Calculated properties

tetragonal Cu<sub>3</sub>Pb (I4/mmm) / PET-OMat-S (machine-learned potential) / ΔE relative to Pmmn 88.15 meV/atom